Within DD-RSH-CAM, interstitial Cu in alpha-quartz GeO2 (space group P3121) (remark: a lower state may be missing; less sure for a partly filled d or f shell; the carriers may be the host's own; a charge may not be stable; the host's gap may be too wide; this method missed its lab check) is found to have a (3+/2+) triple donor level above the valence band of 0.59 eV.

Pt in an interstitial position in rhombohedral BaTiO3 was studied in r²SCAN with HSE06 band edges (remark: a lower state may be missing; spin-orbit coupling matters here, and is left out; less sure for a partly filled d or f shell; the host's gap is unsure), where its (4+/3+) transition level above the valence band equals 0.72 eV, its (4+/3+) transition level below the conduction band equals 3.24 eV, its (3+/2+) triple donor level above the valence band equals 1.03 eV and its (3+/2+) triple donor level below the conduction band equals 2.93 eV.

NO on P's site in free-standing monolayer phosphorene was studied in dielectric-dependent range-separated hybrid r²SCAN (remark: such values missed their lab check), where its (0/−) acceptor level above the valence band equals 2.16 eV, its (0/−) acceptor level below the conduction band equals -0.01 eV and its vacuum-referenced (0/-1) charge transition level equals -3.60 eV.

Si on Hf's site next to Si on Hf's site in monoclinic HfO2 (space group P21/c) (net spin 0 μB at charge 0 and 1 μB at charge -1) was studied in DD-r²SCAN (remark: one charge is never the lowest (negative U)), where its (0/−) acceptor level above the valence band equals 5.25 eV and its (0/−) acceptor level below the conduction band equals 1.33 eV.

An Ag dopant on an Al site in YAl3N4 (space group Cm) (ordered-alloy cell, site 2a, N coordination number 4, mean interatomic distance to these N atoms 1.96 Å) was studied in r²SCAN with HSE06 band edges (remark: less sure for a partly filled d or f shell; an unsure finite-size correction; the host's gap may be too narrow), where its (3+/0) transition level above the valence band equals 0.63 eV and its (3+/0) transition level below the conduction band equals 3.08 eV.

Within DD-RSH-CAM, O in an interstitial position in Ga3AlP4 (space group P-43m) (ordered phase of the alloy) (remark: a charge may not be stable; a lower state may be missing; this method missed its lab check) is found to have a (0/2−) transition level above the valence band of 2.17 eV and a (0/2−) transition level below the conduction band of 0.21 eV.

Within r²SCAN+rVV10 with HSE06 band edges, Ca on Al's site in AlSb (space group F-43m) (remark: not converged with the cell's size; spin-orbit coupling matters here, and is left out; a charge may not be stable; this method missed its lab check) is found to have a (+/0) donor level above the valence band of 0.10 eV and a (+/0) donor level below the conduction band of 1.65 eV.

Within r²SCAN with HSE06 band edges, a Co dopant on an In site in InAlP2 (space group P-4m2) (remark: less sure for a partly filled d or f shell; this method missed its lab check) is found to have a (+/0) donor level above the valence band of 0.15 eV, a (+/0) donor level below the conduction band of 2.12 eV, a (0/−) acceptor level above the valence band of 0.60 eV and a (0/−) acceptor level below the conduction band of 1.67 eV.

A Pt dopant on a Si site in zinc-blende SiC (spin-polarized, total moment 1 μB at charge state +1 and 2 μB at charge state 0) was studied in DFT-r2SCAN (remark: the spin is unsure; this method missed its lab check), where its (+/0) donor level above the valence band equals 0.92 eV and its (+/0) donor level below the conduction band equals 0.80 eV.

an adatom of O on free-standing monolayer SnO was studied in r²SCAN+rVV10 (remark: the adatom has sunk in, nearly as a split interstitial; such values missed their lab check), where its (2+/0) transition level above the valence band equals 0.17 eV, its (2+/0) transition level below the conduction band equals 3.25 eV and its vacuum-referenced (+2/0) charge transition level equals -5.69 eV.

Within DD-RSH-CAM, a Sn dopant on a La site in cubic La2O3 (space group Ia-3) (site 8a, first coordination shell 6 × O, average site–O distance 2.45 Å) (remark: r2SCAN misplaces the host's 4f levels; the host's gap may be too wide; this method missed its lab check) is found to have a (+/−) transition level above the valence band of 4.17 eV, a (+/−) transition level below the conduction band of 2.05 eV, a (−/3−) transition level above the valence band of 5.53 eV and a (−/3−) transition level below the conduction band of 0.68 eV.

A Sn dopant on a Zn site in MgZn7Se8 (space group F-43m) (ordered alloy, Wyckoff position 4b, coordinated by 4 Se at an average distance of 2.47 Å) was studied in DD-RSH-CAM, where its (2+/+) double donor level above the valence band equals 1.64 eV, its (2+/+) double donor level below the conduction band equals 1.56 eV, its (+/0) donor level above the valence band equals 1.95 eV and its (+/0) donor level below the conduction band equals 1.25 eV.

Within r²SCAN+rVV10, free-standing 2H-MoTe2 monolayer containing Co_Mo beside V_Te (remark: such values missed their lab check) is found to have a (2+/+) double donor level above the valence band of -0.47 eV, a (2+/+) double donor level below the conduction band of 1.65 eV, a vacuum-referenced (+2/+1) charge transition level of -5.55 eV, a (+/0) donor level above the valence band of -0.06 eV, a (+/0) donor level below the conduction band of 1.23 eV and a vacuum-referenced (+1/0) charge transition level of -5.13 eV.

Interstitial W in Ga7AlAs8 (space group F-43m) (an ordered alloy) was studied in DD-RSH-CAM (remark: a lower state may be missing; spin-orbit coupling matters here, and is left out; less sure for a partly filled d or f shell; a charge may not be stable; this method missed its lab check), where its (3+/2+) triple donor level above the valence band equals 0.04 eV and its (3+/2+) triple donor level below the conduction band equals 1.67 eV.

Mo in an interstitial position in Al2SbAs (space group P-4m2) (ordered phase of the alloy) was studied in DFT-HSE06 (remark: a lower state may be missing; spin-orbit coupling matters here, and is left out; less sure for a partly filled d or f shell; a charge may not be stable; this method missed its lab check), where its (2+/+) double donor level above the valence band equals 0.16 eV and its (2+/+) double donor level below the conduction band equals 1.18 eV.

B on N's site in h-BN (space group P63/mmc) (net spin 0 μB at charge 0 and 1 μB at charge -1) was studied in DFT-r2SCAN (remark: this method missed its lab check), where its (0/−) acceptor level above the valence band equals 2.74 eV and its (0/−) acceptor level below the conduction band equals 2.05 eV.

A Ni dopant on a Zr site in m-ZrO2 (total magnetic moment 2 μB for q = +2 and 1 μB for q = +1, metastable configuration at q = +1) was studied in DFT-r2SCAN (remark: the same atoms are lower as another defect; one charge would lose its carrier to a band; the host itself traps this carrier about as well; this method missed its lab check), where its (2+/+) double donor level above the valence band equals -0.15 eV and its (2+/+) double donor level below the conduction band equals 4.30 eV.

Fe on Ga's site next to Hf on Ga's site in β-Ga2O3 (space group C2/m) (in its lowest form at each charge) was studied in DD-r²SCAN (remark: not checked against measurements), where its (+/0) donor level above the valence band equals 4.08 eV, its pressure coefficient of the (+1/0) charge transition level with respect to the valence band edge equals 17 meV/GPa and its shift per unit pressure of the (+1/0) trap depth measured from the conduction band edge, E_C − E_T equals 28 meV/GPa.

A Ga dopant on a Ta site in ferroelectric LiTaO3 (space group R3c) was studied in G0W0 from r²SCAN + r²SCAN relaxation energies (remark: the carriers may be the host's own; a charge may not be stable; the host's gap is unsure; the carriers probably lie mostly on the host's atoms; a doubtful quasiparticle; not converged with the cell's size; not checked against measurements), where its (4+/3+) transition level above the valence band equals 0.25 eV.

Within DFT-HSE06, a Pt dopant on a Ga site in zinc-blende GaP (space group F-43m) (remark: spin-orbit coupling matters here, and is left out; less sure for a partly filled d or f shell; a charge may not be stable) is found to have a (2−/3−) triple acceptor level above the valence band of 2.19 eV and a (2−/3−) triple acceptor level below the conduction band of 0.07 eV.

A C dopant on an O site in α-Al2O3 (space group R-3c) (spin-polarized, total moment 2 μB at charge state 0 and 1 μB at charge state -1) was studied in DFT-r2SCAN (remark: this method missed its lab check), where its (0/−) acceptor level above the valence band equals 3.01 eV and its (0/−) acceptor level below the conduction band equals 4.14 eV.

Within r²SCAN with HSE06 band edges, Au in an interstitial position in rhombohedral perovskite LaAlO3 (remark: a lower state may be missing; the guest may have taken a host atom's site; not converged with the cell's size; spin-orbit coupling matters here, and is left out; less sure for a partly filled d or f shell; r2SCAN misplaces the host's 4f levels; the host's gap may be too narrow) is found to have a (+/−) transition level above the valence band of 3.82 eV and a (+/−) transition level below the conduction band of 1.50 eV.

An I dopant on a Te site in rhombohedral Bi2Te3 (site 3a, first coordination shell 6 × Bi, average site–Bi distance 3.27 Å) was studied in HSE06 + a hydrogenic model with r²SCAN's band mass (remark: spin-orbit coupling matters here, and is left out; this method missed its lab check), where its (+/0) donor level above the valence band equals 0.86 eV and its (+/0) donor level below the conduction band equals 0.00 eV.

A pair made of a Hf dopant on an Al site and the N vacancy in wurtzite AlN (space group P63mc) (spin-polarized, total moment 1 μB at charge state -1 and 0 μB at charge state -2) was studied in HISS (remark: this method missed its lab check), where its (−/2−) double acceptor level above the valence band equals 5.42 eV and its (−/2−) double acceptor level below the conduction band equals 1.19 eV.

Nb on Mo's site beside C on S's site in free-standing monolayer 2H-MoS2 was studied in rev-vdW-DF2 (remark: such values missed their lab check), where its (−/2−) double acceptor level above the valence band equals 2.30 eV, its (−/2−) double acceptor level below the conduction band equals -0.58 eV and its vacuum-referenced (-1/-2) charge transition level equals -3.86 eV.

Within DFT-HSE06, H in an interstitial position in stibnite Sb2S3 (space group Pnma) (remark: a lower state may be missing) is found to have a (+/−) transition level above the valence band of 1.32 eV and a (+/−) transition level below the conduction band of 0.52 eV.

W on In's site next to interstitial O in InGaZnO4 (space group P2/m) (with its cations ordered, on the In site with 6 O neighbours at a mean 2.19 Å, net spin 1 μB at charge +2 and 0 μB at charge +1, in a metastable form at charge +1) was studied in HISS (remark: one charge is never the lowest (negative U); this method missed its lab check), where its (2+/+) double donor level above the valence band equals 1.72 eV and its (2+/+) double donor level below the conduction band equals 2.32 eV.

A P-on-In antisite in cubic InP (space group F-43m) (spin-polarized, total moment 0 μB at charge state +2 and 1 μB at charge state +1) was studied in HISS (remark: this method missed its lab check), where its (2+/+) double donor level above the valence band equals 1.16 eV and its (2+/+) double donor level below the conduction band equals 0.57 eV.

A pair made of a Cd dopant on a Ga site and a F dopant on a N site in wurtzite GaN (lowest formation energy configuration for each q) was studied in DFT-r2SCAN (remark: one charge would lose its carrier to a band; not checked against measurements), where its (+/−) transition level above the valence band equals 2.47 eV, its pressure coefficient of the (+1/-1) charge transition level with respect to the valence band edge equals -1 meV/GPa and its shift per unit pressure of the (+1/-1) trap depth measured from the conduction band edge, E_C − E_T equals 37 meV/GPa.

A pair made of substitutional B and Mn in an interstitial position in diamond cubic Si (spin-polarized, total moment 5 μB at charge state +1 and 4 μB at charge state 0) was studied in DFT-HSE06, where its (+/0) donor level above the valence band equals 0.78 eV and its (+/0) donor level below the conduction band equals 0.36 eV.

Within DD-RSH-CAM, a Be dopant on a Ge site in cristobalite-like GeSe2 (space group I-42d) is found to have a (0/2−) transition level above the valence band of 1.32 eV and a (0/2−) transition level below the conduction band of 1.53 eV.

Within DFT-HSE06, Si on Ge's site in free-standing monolayer GeSe (puckered) (remark: an unsure charge correction; such values missed their lab check) is found to have a (2+/+) double donor level above the valence band of -0.23 eV, a (2+/+) double donor level below the conduction band of 2.14 eV and a vacuum-referenced (+2/+1) charge transition level of -5.35 eV.